Compound & Symmetry & Case & Functional & Volume [Å³ per atom] \\
\hline
tetragonal Zr2TiCu & P42/mmc & - & PET-MAD-S 1.6 (machine-learned potential) & 19 \\
tetragonal RbLi2H3 & I4/mmm & - & MACE-MPA-0 (machine-learned potential) & 14 \\
cubic La2AgSi & Fm-3m & - & MS0 & 26 \\
defect stannite ZnGa2Se4 & - & - & HISS+SOC & 24 \\
hexagonal TaP & P-62m & - & HSE06 hybrid DFT & 18 \\
rhombohedral H4GeNCl3 & R3 & at 2 GPa & MACE-MPA-0+D3(BJ) (machine-learned potential) & 15 \\
monoclinic ZrPt2S2Se4 & C2/m & - & HSE06+D3(BJ) & 20 \\
tetragonal Mg2CdZn2O5 & I-4m2 & - & r2SCAN meta-GGA & 13 \\